{"compound": "2H-tungsten diselenide", "system": "oxygen-vacancy pair (O_Se–V_W), 2H polytype, at the measured lattice, charge 0, Cs symmetry, local vibrational mode: the 2nd highest of 4, an asymmetric W-O-W stretch", "method": "DFT-r2SCAN", "remark": "the ground state's spin is unsure", "KE(defect O)/KE(mode)": 0.94, "angle between the c axis and the displacement of the defect O atom [deg]": 90}
{"compound": "alpha-Al2O3", "space_group": "R-3c", "system": "C on O's site next to interstitial H, charge +3, C1 symmetry, local vibrational mode: the 3rd highest of 4, a bend or wag of H across its bond to C", "method": "DFT-r2SCAN", "KE(defect H)/KE(mode)": 0.91, "fraction of the mode's kinetic energy on one O atom 1.47 Å from the defect C atom": 0.05, "fraction of the mode's kinetic energy on one O atom 1.51 Å from the defect C atom": 0.03, "angle between the c axis and the displacement of the defect H atom [deg]": 89}
{"compound": "MgO", "space_group": "Fm-3m", "system": "B on Mg's site next to B on Mg's site, charge 0, C2 symmetry, local vibrational mode: the 6th highest of 6", "method": "DFT-r2SCAN", "remark": "the structure may be metastable in r2SCAN; may lie within the host's longitudinal optical band", "kinetic energy distribution (KED) fraction for one magnesium atom 2.52 Å from the defect's boron": 0.02, "fraction of the mode's kinetic energy on one O atom 1.60 Å from the defect B atom": 0.02, "angle of the mode eigenvector to a ⟨110⟩ axis at the second of the defect's two boron atoms [deg]": 1}
{"compound": "4H-silicon carbide", "system": "nitrogen in an interstitial position (N_i), 4H polytype, charge -1, C1 symmetry, local vibrational mode: the highest of 2, an asymmetric C-N-Si stretch", "method": "DFT-r2SCAN", "KE(defect N)/KE(mode)": 0.65, "kinetic energy distribution (KED) fraction for one carbon atom 1.44 Å from the defect's nitrogen": 0.27, "kinetic energy distribution (KED) fraction for one silicon atom 1.64 Å from the defect's nitrogen": 0.06, "angle between the c axis and the displacement of the defect N atom [deg]": 69}